Simulation summary

formula	symmetry	theory	remark	result	expt.
K₂Na₂HgP₂	R-3m, #166	HSE06 hybrid DFT	-	calculated band gap 1.7 eV	-
Hf₂Ti₃Bi	Fmmm, #69	r2SCAN meta-GGA	-	atomic volume 20 A^3/atom	-
bonshtedtite (Na₃Fe(CO₃)(PO₄))	-	r²SCAN+U	-	single-crystal elastic constant C46 -0.5 GPa	-
CaScZn₄	Pmmm, #47	r2SCAN meta-GGA	-	σ_abs/V for a small spherical nanoparticle in water at λ = 400–700 nm 26 μm²/μm³; σ_abs/V for a small spherical nanoparticle in water at λ = 700–1350 nm 5.5 μm²/μm³	-
Y₃As₂S	Immm, #71	r2SCAN meta-GGA	-	bulk modulus K 86 GPa	-
Sc3Mg2Pd4	P-3m1	r2SCAN meta-GGA	-	mean Bader effective charge QB of Sc 1.48 e; mean Bader effective charge QB of Mg 1.52 e; mean Bader effective charge QB of Pd -1.87 e	-
CaAl₂Si₆O₁₆	P1, #1	r2SCAN meta-GGA	-	Ca-site Vzz 4.49 ×10²¹ V/m²; electric field gradient asymmetry η at the calcium nucleus 0.30; Ca NQCC (absolute value) 4.43 MHz; position of the highest-frequency peak in the calcium NQR spectrum 0.940 MHz	-
Zn₃Te₂Se	Cc, #9	r²SCAN+rVV10	-	Zn 3d orbital occupancy per atom 10; normalized first moment of the occupied Zn 3d projected density of states about the VBM -6.83 eV; Te 5s orbital occupancy per atom 1.9; normalized first moment of the occupied Te 5s projected density of states about the VBM -11.12 eV; Te 5p orbital occupancy per atom 5.1; normalized first moment of the occupied Te 5p projected density of states about the VBM -2.37 eV	-
Rb₆AuBr₂Cl₃	C2/m, #12	r²SCAN+rVV10	-	electron effective mass mn* (density of states) 2.0 mₑ; effective density of states in the conduction band at 300 K 7.4e+19 per cm³; energy separation to the next conduction band 0.31 eV; effective mass of holes 3.7 mₑ; hole DOS mass mdh 7.1 mₑ; 300 K effective density of valence-band states NV 4.8e+20 per cm³	-
Sr8MgAg2	C2/m	r2SCAN meta-GGA	-	first-neighbor distance r(Sr–Ag) 3.37 Å; first-neighbor distance r(Sr–Mg) 3.64 Å	-
SrPbF₄	P4/mmm, #123	r2SCAN meta-GGA	-	ΔHf -3.4 eV per atom	-
Rb4KH5	Immm	HSE06 hybrid DFT	-	calculated direct band gap 3.97 eV; bandgap calculated with spin–orbit coupling (SOC) 3.97 eV	-
TeSeBr	Cmcm	r²SCAN+rVV10	-	interband ε2 at 0.5 eV 0.08; interband ε2 at 0.75 eV 0.15; interband ε2 at 1 eV 0.26; interband ε2 at 1.25 eV 0.74; interband ε2 at 1.5 eV 1.7; interband ε2 at 2 eV 3.3	-
kasolite (PbUSiO₆·H₂O)	-	r2SCAN meta-GGA	-	electron band mass 32.00 mₑ	-
α-KB₃H₈	-	r²SCAN shifted to the HSE06 gap	-	static refractive index n(0) 1.60; optical dielectric constant 2.57; 589 nm refractive index 1.62; long-wavelength birefringence 0.083; double refraction for 589 nm light 0.089; νd 48	-
Cu₆Au₅In	Cmmm, #65	r2SCAN meta-GGA	-	G 31.3 GPa; Young modulus 87.6 GPa; Poisson's ratio σ 0.40; density ρ 13.8 g/cm^3; bulk modulus under hydrostatic loading 145 GPa; universal anisotropy 3.7	-
C19H13N5O2	Cc	r²SCAN+rVV10	-	atomic volume 10 A^3/atom	-
BaTe₂	Pnma, #62	r²SCAN+rVV10 shifted to the HSE06 gap	-	static refractive index n(0) 3.98; optical dielectric constant 15.8; 589 nm refractive index 3.44; long-wavelength birefringence 1.537; double refraction for 589 nm light 1.304; threshold energy for direct absorption of 1 per micrometer 1.09 eV	-
Sr₂LaIr	Amm2, #38	r²SCAN+rVV10	-	D(EF) with spin-orbit interaction 0.52 per eV per atom	-
SrAlSbO₅	C2/c, #15	r2SCAN meta-GGA	-	electron effective mass mn* (density of states) 0.43 mₑ; effective density of states in the conduction band at 300 K 7.2e+18 per cm³; energy separation to the next conduction band 2.56 eV; effective mass of holes 2.8 mₑ; hole DOS mass mdh 6.2 mₑ; 300 K effective density of valence-band states NV 3.9e+20 per cm³	-
Sc₂PdZn	P4/mmm, #123	r2SCAN meta-GGA	-	Pd NQCC (absolute value) 52.8 MHz; position of the highest-frequency peak in the palladium NQR spectrum 15.8 MHz; Zn-site Vzz -1.26 ×10²¹ V/m²; electric field gradient asymmetry η at the zinc nucleus 0.00; Zn NQCC (absolute value) 3.72 MHz; position of the highest-frequency peak in the zinc NQR spectrum 1.11 MHz	-
Fe₃Se₄	C2/m, #12	r2SCAN meta-GGA	-	single-crystal elastic constant C46 14.5 GPa	-
Sr₂AuZn₄Si₃	P-4m2, #115	r2SCAN meta-GGA	-	first-neighbor distance r(Zn–Si) 2.46 Å; first-neighbor distance r(Au–Zn) 2.59 Å; first-neighbor distance r(Sr–Si) 3.25 Å	-
KSm(SO₄)₂	P-1, #2	r2SCAN meta-GGA	4f levels left out	formation energy relative to the convex hull 6 meV atom⁻¹; density ρ 3.88 g/cm^3	-
CrMnAs2	Pnnm	r2SCAN meta-GGA	-	single-crystal elastic constant C44 42.9 GPa; single-crystal elastic constant C55 76.5 GPa; single-crystal elastic constant C66 73.5 GPa	-
Y₂S₃	R-3c, #167	r2SCAN meta-GGA	-	r2SCAN band gap without spin-orbit coupling 2.85 eV	Y2S3 (monoclinic, P21/m): band gap 2.58 eV
Pt₃Al₂	I4/mmm, #139	r2SCAN meta-GGA	-	colour parameter L* 77; a* 6; b* 12; C* 14	-
InBS₂	R-3m, #166	r2SCAN meta-GGA	-	electron mass m* in the basal (ab) plane 0.99 mₑ; effective electron mass in the c direction 0.62 mₑ	-
Ba₂N₂S	C2/c, #15	r²SCAN+rVV10	-	bulk modulus K 48 GPa	-
SrZnSi	P-6m2	r2SCAN meta-GGA	-	interband ε2 at 0.5 eV 14; interband ε2 at 0.75 eV 7.5; interband ε2 at 1 eV 1.0; interband ε2 at 1.25 eV 13; interband ε2 at 1.5 eV 11; interband ε2 at 2 eV 18	-
HfVPd₆	P4/mmm, #123	r2SCAN meta-GGA	-	saturation magnetization 0.16 T; spin polarization at EF 59 %	-
La2MnRh3Ge4	P-4m2	r2SCAN meta-GGA	-	atomic volume 19 A^3/atom	-